DFT results

## the reaction CH3CHCHC* → CH2CHCHC* + H* on Si-terminated tetragonal WSi2(112)
harmonic transition-state theory on optB88-vdW//rev-vdW-DF2 results
remark: the same calculation in rev-vdW-DF2 missed its lab check on barriers
log10 k_fwd (s⁻¹) at 200 °C: 2.1
log10 k_fwd (s⁻¹) at 300 °C: 4.0
log10 k_fwd (s⁻¹) at 400 °C: 5.4

## the reaction CH2C(CH2)NCHC* → CH2C(CH2)N* + CHC* on Si-terminated NiSi2(111)
rev-vdW-DF2 results
remark: not checked against measurements
reaction energy for separately adsorbed reactants and products: 0.50 eV